Simulation summary

formula  space group  case  functional  remark  result
sodium rhodanide  Pnma, #62  electron transport  r2SCAN with spin–orbit coupling  -  300 K Seebeck coefficient when doped to 1e+18 carriers per cubic centimeter -652 μV/K; 300 K Seebeck coefficient when doped to 1e+19 carriers per cubic centimeter -455 μV/K; 300 K Seebeck coefficient when doped to 1e+20 carriers per cubic centimeter -263 μV/K; 300 K Seebeck coefficient when doped to 1e+21 carriers per cubic centimeter -104 μV/K
Zr4N3  C2/m  -  r²SCAN  -  percentage change in lattice constant a for a volume change of 1% 0.35; per cent change in b-axis length for a unit-cell volume change of 1 per cent 0.34; linear strain along c (%) per 1% increase in volume 0.33
lithium hexafluorotantalate  R-3, #148  -  r²SCAN  -  u<sub>rms</sub> of Li along c at 298 K 0.134 Å; u<sub>rms</sub> of Li perpendicular to c at 298 K 0.142 Å; u<sub>rms</sub> of Ta along c at 298 K 0.099 Å; u<sub>rms</sub> of Ta perpendicular to c at 298 K 0.108 Å; u<sub>rms</sub> of F along c at 298 K 0.142 Å; u<sub>rms</sub> of F perpendicular to c at 298 K 0.147 Å
ordered CuIn<sub>0.5</sub>Al<sub>0.5</sub>S<sub>2</sub>  I-42m, #121  -  r²SCAN  -  average frequency weighted by the Cu partial VDOS 112 cm^-1; average frequency weighted by the In partial VDOS 123 cm^-1; average frequency weighted by the Al partial VDOS 324 cm^-1; average frequency weighted by the S partial VDOS 274 cm^-1
BiInS  C2/m, #12  hole carriers  r2SCAN with spin–orbit coupling  The undoped crystal's own electrons and holes change the coefficient by 10 μV/K or more up to 10¹⁹ per cm³ at 600 K and up to 10¹⁹ at 900 K, and the second set's often at heavier doping and lower temperature too. Those values hang on the gap, and on giving electrons and holes the same relaxation time. r2SCAN usually makes a gap too narrow. HSE06 gives these bands a gap of 0.41 eV  900 K Seebeck coefficient when doped to 1e+18 carriers per cubic centimeter 4 μV/K; 900 K Seebeck coefficient when doped to 1e+19 carriers per cubic centimeter 159 μV/K; 900 K Seebeck coefficient when doped to 1e+20 carriers per cubic centimeter 214 μV/K; 900 K Seebeck coefficient when doped to 1e+21 carriers per cubic centimeter 51 μV/K
Ca<sub>3</sub>Ge<sub>2</sub>P<sub>4</sub>  P2<sub>1</sub>/c, #14  hole carriers  r2SCAN with spin–orbit coupling  The undoped crystal's own electrons and holes change the coefficient by 10 μV/K or more up to 10¹⁸ per cm³ at 900 K, and the second set's often at heavier doping and lower temperature too. Those values hang on the gap, and on giving electrons and holes the same relaxation time. r2SCAN usually makes a gap too narrow. HSE06 gives these bands a gap of 1.37 eV  maximum PF/τ at 600 K with a Seebeck coefficient of at least 100 μV/K in magnitude 7.9 ×10¹⁰ W/(m K² s)
Zn2SiS4  I-42m  -  r²SCAN  -  E<sub>f</sub> -0.9 eV/atom
molybdenum diselenide  P-6m2, #187  -  r2SCAN+rVV10 and r2SCAN  -  Frohlich constant for electrons 0.031; binding energy of the electron polaron 1.1 meV; effective mass of the electron polaron 0.70 m_0; hole Fröhlich coupling constant 0.042; h⁺ polaron binding energy 1.5 meV; m* (hole polaron) 1.2 m_0